Calculated properties

At the N12-SX level, SbPOCl8 (Pnma) shows a calculated direct band gap of 3.337 eV.